Simulation summary

With HSE06-D3(BJ)//r2SCAN+rVV10, we obtain for the etch step (*O)3SiF + HF(g) + H2O(g) → (*O)2SiF2 + *OH + H2O(g) (HF breaking the Si-O back bond, with H2O as the proton's relay; biaxially strained by -2%) on (101)-oriented α-cristobalite SiO<sub>2</sub> with 4.9 single surface silanol groups per square nanometer (periodic slab with a lateral area of 1.57 nm²) (remark: not checked against measurements) an energy of co-adsorption of both molecules prior to reaction (exothermic negative) of -1.26 eV, a reaction energy from separated reactants to separated products of 0.34 eV, a reaction energy E<sub>rxn</sub> (separated reactants to separated products, best of the sites sampled) of -0.32 eV and a relative energy of the adsorbed product state (separated reactants = 0) of -0.35 eV.